DFT results

compound & case & theory & remark & distance of the departing oxygen atom from the attacked tellurium atom [Å] & distance of the molecule's nitrogen atom from the attacked tellurium atom [Å] & N(molecule)–H(transferred) distance [Å] & separation between the departing oxygen and the hydrogen being transferred [Å] \\
\hline
amorphous phase of TeO$_2$ & reaction Te-O + NH3 → Te-NH2 + H-O of one molecule with one Te-O bond, encounter complex before reaction at one typical 1.99 Å bond, first shell of attacked Te: 4 O, of departing O: 2 Te, angle at O 123° & r2SCAN+rVV10 & a learned potential made the glass; other bonds change too & 2.00 & 3.79 & 1.02 & 3.70 \\